First-principles data

Within rev-vdW-DF2, a cluster of 3 Mn atoms on a WS<sub>2</sub> monolayer (putative global minimum, unreacted with the surface) (remark: the same calculation in r2SCAN+rVV10 missed its lab check; its magnetic state differs between methods) is found to have a binding energy per atom against isolated adatoms (positive if bound) of 0.94 eV and a binding energy per atom against free atoms (positive if bound) of 1.56 eV.
Au ad-cluster of 3 atoms on Cu(111) (putative global minimum, unreacted with the surface) was studied in r2SCAN+rVV10 (remark: this method missed its lab check), where its binding energy per atom against isolated adatoms (positive if bound) equals 0.13 eV, its energy to detach one atom as an isolated adatom equals 0.32 eV, its energy per atom relative to the bulk metal equals 0.23 eV and its binding energy per atom against free atoms (positive if bound) equals 3.59 eV.
Within RPBE, In_6 cluster on the clean TiN(100) surface (putative global minimum, unreacted with the surface) (remark: the same calculation in r2SCAN+rVV10 missed its lab check; a larger cell may hold a lower, longer shape) is found to have a binding energy per atom against isolated adatoms (positive if bound) of 0.52 eV, an energy to detach one atom as an isolated adatom of 0.44 eV, a binding energy per atom against free atoms (positive if bound) of 1.64 eV, an energy to split into adsorbed clusters of 4 and 2 atoms of 0.13 eV and an energy to split into adsorbed clusters of 3 and 3 atoms of 0.49 eV.
Within r2SCAN+rVV10, Ir ad-cluster of 3 atoms on W(110) (putative global minimum, unreacted with the surface) (remark: this method missed its lab check) is found to have a binding energy per atom against isolated adatoms (positive if bound) of 0.12 eV, an energy to detach one atom as an isolated adatom of 0.35 eV, an energy per atom relative to the bulk metal of -0.30 eV and a binding energy per atom against free atoms (positive if bound) of 7.88 eV.
Ti_3 cluster on the clean GaN(10-10) surface (putative global minimum, unreacted with the surface) was studied in DFT-PBEsol (remark: the same calculation in r2SCAN+rVV10 missed its lab check; rests on an intact structure that is metastable against reacting with the surface), where its binding energy per atom against isolated adatoms (positive if bound) equals 0.15 eV, its energy per atom relative to the bulk metal equals 0.70 eV and its binding energy per atom against free atoms (positive if bound) equals 5.12 eV.
Within RPBE, Ni_2 adsorbed on pristine β-Mo<sub>2</sub>N(001) (putative global minimum, unreacted with the surface) (remark: the same calculation in r2SCAN+rVV10 missed its lab check) is found to have a binding energy per atom against isolated adatoms (positive if bound) of -0.15 eV, an energy to detach one atom as an isolated adatom of -0.30 eV, an energy per atom relative to the bulk metal of 0.76 eV and a binding energy per atom against free atoms (positive if bound) of 3.37 eV.
Pt cluster with 3 atoms on a free-standing MoS<sub>2</sub> single layer containing V_S at one in 16 top S sites (putative global minimum, unreacted with the surface) was studied in rev-vdW-DF2 (remark: the same calculation in r2SCAN+rVV10 missed its lab check; each separated part has a vacancy of its own), where its binding energy per atom against isolated adatoms (positive if bound) equals -1.18 eV and its energy to detach one atom as an isolated adatom equals -1.25 eV.
a cluster of 6 Rh atoms on Si(111) with each top Si atom bonded to one CH<sub>3</sub> (putative global minimum, unreacted with the surface) was studied in rev-vdW-DF2 (remark: the same calculation in r2SCAN+rVV10 missed its lab check; may include a change of the surface itself; an atom lies within the surface; includes the cost of raising sunken adatoms to the surface; rests on an intact structure that is metastable against reacting with the surface), where its binding energy per atom against isolated adatoms (positive if bound) equals -1.37 eV and its energy to detach one atom as an isolated adatom equals -0.81 eV.
Within DFT-PBEsol, a 2-atom cluster of manganese on an α-cristobalite SiO<sub>2</sub>(101) slab terminated with 4.9 single silanols nm⁻² (putative global minimum, unreacted with the surface) (remark: the same calculation in r2SCAN+rVV10 missed its lab check) is found to have a binding energy per atom against isolated adatoms (positive if bound) of 0.34 eV, an energy to detach one atom as an isolated adatom of 0.68 eV and a binding energy per atom against free atoms (positive if bound) of 0.82 eV.
Within r2SCAN+rVV10, Ti_3 cluster on the clean TaC(100) surface (putative global minimum, unreacted with the surface) (remark: this method missed its lab check) is found to have a binding energy per atom against isolated adatoms (positive if bound) of 0.60 eV, an energy to detach one atom as an isolated adatom of 0.92 eV, an energy per atom relative to the bulk metal of 0.71 eV and a binding energy per atom against free atoms (positive if bound) of 4.16 eV.
a 5-atom Rh cluster on monolayer MoTe2 (lowest form found, unreacted with the surface) was studied in DFT-PBEsol (remark: the same calculation in r2SCAN+rVV10 missed its lab check), where its binding energy per atom against isolated adatoms (positive if bound) equals 0.67 eV, its energy to detach one atom as an isolated adatom equals 0.76 eV, its energy per atom relative to the bulk metal equals 2.08 eV and its binding energy per atom against free atoms (positive if bound) equals 4.60 eV.
Within r2SCAN+rVV10, Ti_3 cluster on the clean AlN(10-10) surface (putative global minimum, unreacted with the surface) (remark: this method missed its lab check; its magnetic state differs between methods; the flat form isn't level) is found to have a binding energy per atom against isolated adatoms (positive if bound) of 0.29 eV, an energy per atom relative to the bulk metal of 0.93 eV and a binding energy per atom against free atoms (positive if bound) of 3.94 eV.
Within DFT-PBEsol, Mg_3 cluster on the clean α-Al<sub>2</sub>O<sub>3</sub>(0001) surface (putative global minimum, unreacted with the surface) (remark: the same calculation in r2SCAN+rVV10 missed its lab check) is found to have a binding energy per atom against isolated adatoms (positive if bound) of 0.42 eV, an energy to detach one atom as an isolated adatom of 1.33 eV, an energy per atom relative to the bulk metal of 0.00 eV and a binding energy per atom against free atoms (positive if bound) of 1.71 eV.
Within RPBE, a 4-atom Ru cluster on θ-TaN(0001), with a full layer of NH in the places of the next N (lowest form found, unreacted with the surface) (remark: the same calculation in r2SCAN+rVV10 missed its lab check; rests on an intact structure that is metastable against reacting with the surface; an idealized termination) is found to have a binding energy per atom against isolated adatoms (positive if bound) of 1.23 eV, an energy to detach one atom as an isolated adatom of 2.09 eV, an energy per atom relative to the bulk metal of 2.94 eV, a binding energy per atom against free atoms (positive if bound) of 3.04 eV and an energy to split into adsorbed clusters of 2 and 2 atoms of 2.59 eV.
Within rev-vdW-DF2, Au3/4H-SiC(0001):H (one H on each top-layer Si) (lowest-energy configuration found, surface reaction allowed) (remark: the same calculation in r2SCAN+rVV10 missed its lab check; it reacts with the surface, and a lower structure may well be missing) is found to have a binding energy per atom against isolated adatoms (positive if bound) of 0.98 eV, an energy per atom relative to the bulk metal of 1.35 eV and a binding energy per atom against free atoms (positive if bound) of 2.02 eV.
Within rev-vdW-DF2, a cluster of 3 Ni atoms on a WSe<sub>2</sub> monolayer (putative global minimum, unreacted with the surface) (remark: the same calculation in r2SCAN+rVV10 missed its lab check; rests on an intact structure that is metastable against reacting with the surface; the flat form isn't level) is found to have a binding energy per atom against isolated adatoms (positive if bound) of 0.12 eV and an energy per atom relative to the bulk metal of 1.97 eV.